{"formula": "InHf3N", "sg": "Cmcm", "case": "neutral In vacancy, 30-atom cell, from the pure elements", "xc": "r²SCAN+D3(BJ)-ATM", "remark": "doubtful: it includes the strain energy of another functional's geometry", "ΔE_f [eV]": 3.0}
{"formula": "ordered SrPt2Ga0.5Al1.5", "sg": "P-4m2", "xc": "r²SCAN+D3(BJ)-ATM", "N(E) within ~0.4 eV of E_F [states/eV per atom]": 0.441}
{"formula": "AuBa2P", "sg": "R3m", "case": "(11-20) slab, 11.4 Å film", "xc": "HSE", "surface energy [J m-2]": 0.4}
{"formula": "Ag8Al", "sg": "I4/mmm", "xc": "GGA-PBEsol", "N(E) within ~0.2 eV of E_F [states/eV per atom]": 0.280}